Computed values

| Crystal | Symmetry | Functional | Result |
|---|---|---|---|
| CsAg3F6 | No. 65 | GGA-PBEsol | computed band gap 0.00 eV |
| WAlS4 | No. 65 | r²SCAN | theoretical density 4.935 g/cm^3; mean NN distance 2.351 angstrom; a-axis length 7.909 angstrom; length of lattice vector b 8.421 angstrom; c 3.426 angstrom; mean distance between the sulfur site and the 3 closest atoms 2.392 angstrom |
| TiV3S5Te3 | No. 156 | HSE06+D3(BJ) | computed band gap 0.00 eV |
| Sr2BiNbO6 | No. 12 | HSE | computed minimum direct band gap 3.155 eV |